Simulation summary

DFT-PBEsol predicts that the (100) surface of HfNiGeSi (Pmn21) (3.9 Å film) has a mean distance to the nearest neighbour of 2.415 Å, a distance between the film's outermost nuclei of 2.506 Å and a shortest distance between two atoms of 2.305 Å. DFT-PBE predicts that C$_{N}$ in rock-salt AlN (dopant: C, 12.5%) has a theoretical widest gap near the Fermi level of 3.690 eV and a theoretical gap between filled and empty levels of 0.000 eV. As measured, undoped AlN (phase not stated) has a band gap of 6.28 eV (5 K, direct, optical absorption).